With r2SCAN on PBEsol geometries, we obtain for randomly located oxygen interstitial defects (O_i) in titanium disilicide (TiSi2) (Fddd) (6.2 defects per 100 lattice sites) (remark: the interstitials may not be on their most stable site) an electronic density of states at the Fermi energy, N(EF) of 0.30 states/(eV atom).

Calculations on a free-standing 4.05 nm thick (110) film of Cu (Fm-3m) (32 atomic layers) with DFT (r2SCAN) yield an electronic density of states at the Fermi energy, N(EF) of 0.279 states/(eV atom).

Calculations on a freestanding 1.82 nm thick membrane with (110) surface orientation, made of nickel monoaluminide (NiAl) (Pm-3m) (9 layers of atoms, upper face decorated with ordered fluorine adatoms at an areal density of 8.6 nm⁻²) with DFT (r2SCAN) yield a density of states at the Fermi energy per conductor atom of 0.432 states/(eV atom).

With r2SCAN on PBEsol geometries, we obtain for randomly placed Cl atoms on N sites in TaN (P-6m2) (11.8 per 100 lattice sites, or 24% of the N sites) (remark: the lattice partly rebuilt itself on relaxing; a cell changed shape, which a film might not allow; not fully relaxed) an electronic density of states at the Fermi energy, N(EF) of 0.32 states/(eV atom).

With PBEsol on rescaled r2SCAN geometries, we obtain for an unsupported nanowire of diameter 0.76 nm with its axis along [110], made of titanium monoaluminide (TiAl) (P4/mmm) (indices of the four-atom cell, 8 atoms per repeat, as Al4Ti4) an electronic density of states at the Fermi energy, N(EF) of 1.12 states/(eV atom).

Calculations on a freestanding 0.47 nm thick membrane with (110) surface orientation, made of niobium metal (Nb) (Im-3m) (number of atomic layers N = 2) with RPBE on rescaled r2SCAN geometries yield an electronic density of states at the Fermi energy, N(EF) of 1.55 states/(eV atom).

With RPBE on rescaled r2SCAN geometries, we obtain for a free-standing 1.28 nm thick (0001) film of WC (P-6m2) (9 atomic layers, both faces W-terminated) an electronic density of states at the Fermi energy, N(EF) of 0.189 states/(eV atom).

Calculations on randomly located carbon interstitial defects (C_i) in tantalum metal (Ta) (Im-3m) (12.0 defects per 100 lattice sites) with LDA on PBEsol geometries yield an electronic density of states at the Fermi energy, N(EF) of 0.92 states/(eV atom).

Calculations on randomly located hydrogen interstitial defects (H_i) in ruthenium monoaluminide (RuAl) (Pm-3m) (2.8 defects per 100 lattice sites) with DFT (PBEsol) yield an electronic density of states at the Fermi energy, N(EF) of 0.75 states/(eV atom).

Calculations on a free-standing 0.96 nm diameter [110] nanowire of NbAs (I41md) (20 atoms per repeat, as Nb10As10) with PBEsol on rescaled r2SCAN geometries (remark: partly reconstructed from the ideal cut) yield an electronic density of states at the Fermi energy, N(EF) of 0.648 states/(eV atom).

With r2SCAN on PBEsol geometries, we obtain for random substitution of ruthenium by silicon in ruthenium metal (Ru) (P63/mmc) (3.1 defects per 100 lattice sites) an electronic density of states at the Fermi energy, N(EF) of 0.76 states/(eV atom).

With PBEsol on rescaled r2SCAN geometries, we obtain for a freestanding 1.19 nm thick membrane with (101) surface orientation, made of moly disilicide (MoSi2) (I4/mmm) (12 atomic layers thick, Si surface and Mo subsurface layers on each side, 0.99 Å apart before relaxation) an electronic density of states at the Fermi energy, N(EF) of 0.448 states/(eV atom).

With DFT (PBEsol), we obtain for random substitution of zirconium by silicon in zirconium mononitride (ZrN) (Fm-3m) (defect-to-lattice-site ratio 12.0:100, corresponding to 24% of the zirconium positions) (remark: the lattice partly rebuilt itself on relaxing) an electronic density of states at the Fermi energy, N(EF) of 0.30 states/(eV atom).

Calculations on a free-standing 0.44 nm diameter [111] nanowire of Pt (Fm-3m) (7 atoms per repeat) with RPBE on rescaled PBEsol geometries yield an electronic density of states at the Fermi energy, N(EF) of 2.60 states/(eV atom).

With LDA on PBEsol geometries, we obtain for randomly distributed Zr vacancies in zirconium trialuminide (Al3Zr) (I4/mmm) (D0₂₃-type, 2.9 in every 100 lattice sites, corresponding to 12% of the zirconium sites) an electronic density of states at the Fermi energy, N(EF) of 0.28 states/(eV atom).

With r2SCAN on PBEsol geometries, we obtain for randomly distributed Pd vacancies in palladium monosilicide (PdSi) (Pnma) (defect-to-lattice-site ratio 6.2:100, corresponding to 12% of the palladium positions) (remark: a cell changed shape, which a film might not allow) an electronic density of states at the Fermi energy, N(EF) of 0.26 states/(eV atom).

Calculations on an unsupported nanowire of diameter 0.56 nm with its axis along [111], made of ruthenium monosilicide (RuSi) (Pm-3m) (wire stoichiometry Ru5Si5, 10 atoms in the 1D unit cell) with DFT (r2SCAN) (remark: magnetic here, unlike the bulk, perhaps spuriously) yield an electronic density of states at the Fermi energy, N(EF) of 0.316 states/(eV atom).

Calculations on randomly distributed Hf vacancies in hafnium monosilicide (HfSi) (Pnma) (defect-to-lattice-site ratio 6.2:100, corresponding to 12% of the hafnium positions) with r2SCAN on PBEsol geometries yield an electronic density of states at the Fermi energy, N(EF) of 0.37 states/(eV atom).

With r2SCAN on PBEsol geometries, we obtain for random substitution of tungsten by silicon in pentatungsten trisilicide (W5Si3) (I4/mcm) (defect-to-lattice-site ratio 6.2:100, corresponding to 10% of the tungsten positions) an electronic density of states at the Fermi energy, N(EF) of 0.49 states/(eV atom).

Calculations on a freestanding 0.5 nm thick membrane with (100) surface orientation, made of tantalum monophosphide (TaP) (I41md) (number of atomic layers N = 3) with RPBE on rescaled r2SCAN geometries yield an electronic density of states at the Fermi energy, N(EF) of 0.640 states/(eV atom).

Calculations on a freestanding 0.8 nm thick membrane with (0001) surface orientation, made of molybdenum monophosphide (MoP) (P-6m2) (thickness 5 atomic layers, two Mo-terminated surfaces, plus an ordered top-side H adlayer, areal density 5.5 at./nm²) with DFT (r2SCAN) (remark: magnetic here, unlike the bulk, perhaps spuriously; functionals differ widely on its moments) yield a density of states at the Fermi energy per conductor atom of 0.804 states/(eV atom).

With LDA on PBEsol geometries, we obtain for random substitution of silicon by germanium in cobalt monosilicide (CoSi) (P213) (defect-to-lattice-site ratio 6.2:100, corresponding to 12% of the silicon positions) an electronic density of states at the Fermi energy, N(EF) of 0.18 states/(eV atom).

With r2SCAN on PBEsol geometries, we obtain for random substitution of carbon by oxygen in tantalum monocarbide (TaC) (Fm-3m) (defect-to-lattice-site ratio 12.0:100, corresponding to 24% of the carbon positions) an electronic density of states at the Fermi energy, N(EF) of 0.31 states/(eV atom).

With DFT (PBEsol), we obtain for amorphous Ta30Al45C25 (a-Ta30Al45C25) (quenched from the melt) (remark: some light atoms bonded to each other; a learned potential made the glass) a D(EF) of 0.39 states/(eV atom).